Computed values

* trigonal Ba2Mn2AlF11 (space group P32): r2SCAN+U electrons per atom (filled shells, Ba 5p) 6.0, band centre from the valence band top (filled shells, Ba 5p) -11.40 eV, electrons per atom (filled shells, Mn 3d) 5.1, band centre from the valence band top (filled shells, Mn 3d) -2.25 eV, electrons per atom (filled shells, Al 3p) 0.5, band centre from the valence band top (filled shells, Al 3p) -6.16 eV
* tetragonal ScRu4ZnGa2 (space group P4/mmm): DFT-r2SCAN mean spins with what they induce (Ru) 0.48 μB
* HfFe4Rh (space group F-43m): DFT-r2SCAN volume 14 Å³ per atom
* hexagonal TiTaSnC (space group P-6m2): DFT-r2SCAN elastic constant (C11) 240 GPa, elastic constant (C12) 130 GPa, elastic constant (C13) 119 GPa, elastic constant (C33) 289 GPa, elastic constant (C44) 100 GPa